Calculated properties

| Compound | System | Functional | Remark | Activation barrier from the adsorbed reactant [eV] |
|---|---|---|---|---|
| reaction Rh(CH2CHCHCH2)(Cp)* → Rh(CH2CHCCH2)(Cp)* + H* on Rh(111) precovered with 1.9 (Cp) per nm² | in-plane cell area 1.57 nm² | RPBE//rev-vdW-DF2 | an adsorbate's ring lies on the surface, and has nearly left its metal; an adsorbed state may be short-lived; DFT didn't follow the whole path; the reactant is unbound in this method, so this means little | 1.22 |
| reaction Ir(EtCp)(cod)* → Ir(cod)* + (EtCp)* on Ir(211) precovered with 5.5 H per nm² | 1.82 nm² cell, cod: 1,5-cyclooctadiene | r2SCAN+rVV10//rev-vdW-DF2 | the same calculation in rev-vdW-DF2 missed its lab check on clean surfaces' barriers; an adsorbate's ring lies on the surface, and has nearly left its metal; the barrier may be far too high, as the path may not begin at the reactant's lowest pose; DFT didn't follow the whole path | 2.76 |